Calculated properties

brucite MgH2O2 [P-3m1] by rev-vdW-DF2 (remark: doubtful) -> hole mass (harmonic mean over directions) 1.292 m_e